formula	space group	system	theory	mean atomic volume [Å³/atom]
Ir₃NiAu	P2/c, No. 13	2 + 2 superlattice	DFT-r2SCAN	14.3